Simulation summary

Within v2-sregTM, CuFe3Ni2 [C2, no. 5] is found to have a net magnetization of 1.5 μ_B/atom. Within r2SCAN+rVV10, the (001) surface of Cr2Pt4Rh3 [C2/m, no. 12] (7.6 Å thick film) (remark: not the ground state; doubtful) is found to have a net magnetization of 0.3 μ_B/atom. MnRuTa2 [P4/mmm, no. 123] was studied in HSE06, where its net magnetization equals 0.0 μ_B/atom. Fe2Ga2S5 [P63/mmc, no. 194] was studied in HSE06 (remark: not the ground state), where its net magnetization equals 0.9 μ_B/atom.